{"compound": "ordered Sr₀.₅Ca₀.₅TaNO₂", "space_group": "Pm, monoclinic", "method": "GGA-PBEsol", "conduction-band effective mass [m0]": 0.67}
{"compound": "ordered Cd₀.₁Hg₀.₁Zn₀.₈Se₀.₆Te₀.₄", "space_group": "C2, monoclinic", "method": "GGA-PBEsol", "conduction-band effective mass [m0]": 0.06}
{"compound": "Sn₃S₅Se", "space_group": "P31m, trigonal", "system": "two-dimensional structure, 1 layer", "method": "DFT-LDA", "conduction-band effective mass [m0]": 0.33}
{"compound": "AsSeCl", "space_group": "C2/m", "system": "sheet, 3 layers", "method": "PBEsol+D3", "conduction-band effective mass [m0]": 0.24}